{"formula": "SnGe", "sg": "Pmma", "case": "(001) surface, 18.5 Å film, hydrogen-capped", "xc": "GGA-PBEsol", "DOS within ~0.2 eV of EF [states/eV per atom]": 0.055, "surface energy referenced to the bulk and molecular H₂ [J/m2]": 0.774}
{"formula": "Ba1 In1 P1", "sg": "Pnma", "case": "(100) surface, 3.8 Å film", "xc": "r2SCAN+SOC", "conduction band minimum below the vacuum level [eV]": 2.61}
{"formula": "Cd2 S3 Se1 Zn2", "sg": "R3m", "case": "mercury replacing cadmium (site 1 of 4), 1 in 12", "xc": "r2SCAN meta-GGA", "lattice parameter a [Å]": 4.004, "lattice constant c [Å]": 80.10, "doped-site bond distance d_avg, averaged over the 4 nearest neighbours [Å]": 2.542, "per-atom volume change ΔV/V0 [%]": 0.100}
{"formula": "Ir1 Mg3 Zn8", "sg": "P3m1", "xc": "HSE06 hybrid DFT", "DOS within ~0.4 eV of EF [states/eV per atom]": 0.229}